- CuZnPtO4 [Imma, no. 74]: r2SCAN+U largest sphere-integrated spin magnetic moment 0.69 Bohr magnetons, energy difference E_non-AM − E_AM between the most stable non-altermagnetic and altermagnetic orders -12 meV per magnetic atom
- NaBiMnCl6 [P-31c, no. 163]: r2SCAN+U+rVV10 magnitude of C_Q(Bi) 45.1 MHz, max. NQR freq. (Bi) 7.52 MHz, V_zz at the Mn nucleus 0.05 ×10²¹ V/m², asymmetry parameter of the electric field gradient at Mn 0.00, magnitude of C_Q(Mn) 0.402 MHz, max. NQR freq. (Mn) 0.121 MHz
- CaZrCu4Al2 [P-6m2, no. 187]: r²SCAN ρλ along the worst axis 39.2 ×10⁻¹⁶ Ω m²
- C10H13N3O [P-1, no. 2]: r2SCAN+rVV10 shifted to the HSE06 gap static refractive index n(0) 1.71, electronic part of the relative permittivity (ε_el) 2.92, index of refraction n for 589 nm light 1.74, birefringence in the long-wavelength limit 0.329, refractive-index anisotropy at 589 nm 0.373, ν_d 27